SevenNet-l3i5 (machine-learned potential) gives CrMn2GaN (chromium manganese gallium nitride) (No. 131) an energy of formation of -0.37 eV per atom. AM05 predicts that ZrTa7Si8 (zirconium tantalum silicide) (No. 38) (remark: doubtful: it includes the strain energy of another functional's geometry) has an energy of formation of -0.39 eV per atom. PET-MAD-S 1.6 (machine-learned potential) predicts that fluorite-type PtGa2 (Fm-3m) has an energy of formation of -0.63 eV per atom. revTPSS gives WS3 (tungsten trisulfide) (No. 130) an energy of formation of -0.21 eV per atom. PBE+D3(BJ) predicts that BaZrO2I2 (No. 99) has an energy of formation of -2.47 eV per atom. vdW-DF-cx predicts that TlGaBi2 (P-4m2) (remark: doubtful) has an energy of formation of 0.03 eV per atom. RPBE predicts that Cs2PbSnCl6 (cesium lead tin chloride) (No. 83) has an energy of formation of -1.74 eV per atom. DFT-LDA gives HfZr2TiN4 (Imma) (Imma order with 46% unlike pairs) (remark: doubtful: it includes the strain energy of another functional's geometry) an energy of formation of -2.14 eV per atom.